DFT results

[r²SCAN] Zr3NiRh2 in Cmmm, #65: reflectance (λ = 450 nm) = 40 %, reflectance (λ = 550 nm) = 39 %, reflectance (λ = 633 nm) = 50 %, reflectance (λ = 650 nm) = 53 %
[r²SCAN] LaIrGeP in P4/nmm, #129: reflectance (λ = 450 nm) = 44 %, reflectance (λ = 550 nm) = 43 %, reflectance (λ = 633 nm) = 39 %, reflectance (λ = 650 nm) = 39 %
[r²SCAN] Ca3Zn2Sn4 in C2/m: reflectance (λ = 450 nm) = 58 %, reflectance (λ = 550 nm) = 55 %, reflectance (λ = 633 nm) = 53 %, reflectance (λ = 650 nm) = 52 %
[r²SCAN] YAu2Zn in R-3m, #166: reflectance (λ = 450 nm) = 42 %, reflectance (λ = 550 nm) = 68 %, reflectance (λ = 633 nm) = 75 %, reflectance (λ = 650 nm) = 75 %